We ran PET-OMAD-S (machine-learned potential) on Al₅As₂P₃ (Imm2, no. 44) and found that its heat of formation is -0.51 eV per atom.

When Pt₂S₂Se₄Zr (C2/m, no. 12) is calculated with rVV10, the average volume per atom is 22.6 A^3/atom.

We ran AM05 on Hf2ZrS6 (Cm) and found that its hole effective mass (harmonic mean over directions) is 0.653 m₀.

When Ga₄Nb₃Ni₄Ta (P-43m, no. 215) is calculated with DFT (PBEsol), the bulk elastic modulus is 176 GPa.

When Ca₄GeP₄Sn (Cm, no. 8) is calculated with DFT (PBEsol), the frequency of the highest optical mode at Γ in the computed cell is 315.3 cm-1.

We ran MACE-MPA-0 (machine-learned potential) on Pb₅SSe₂Te₂ (R3m, no. 160) and found that its heat of formation is -0.50 eV per atom.

When Ni₃Zr₅ (P4/mmm, no. 123) is calculated with HSEsol+SOC, the computed energy band gap is 0.00 eV.

When Cs₂H₆KRu (Fm-3m, no. 225) is calculated with MACE-MPA-0 (machine-learned potential), the Voigt–Reuss–Hill shear modulus is 11.49 GPa, the Young's modulus E in the Hill approximation is 30.08 GPa, the elastic stiffness coefficient c11 is 42.44 GPa, the elastic stiffness coefficient c12 is 18.26 GPa, the elastic stiffness coefficient c44 is 11.10 GPa and the Poisson's ratio (Hill) is 0.309.